Q: What does r2SCAN+rVV10 give for MnPdTe4 [C2/m, monoclinic]?
A: The enthalpy of formation is -0.4 eV atom⁻¹.

Q: What does r2SCAN give for Zr2PSe2 [R-3m]?
A: The enthalpy of formation is -1.6 eV atom⁻¹.